Task: estimate the AM05 result for InGaO3 [Cm].
Answer: CBM effective mass 0.15 mₑ

Task: estimate the HSE06@PBE result for La5YO9 [P3m1] (remark: doubtful).
Answer: calculated E_gap 5.7 eV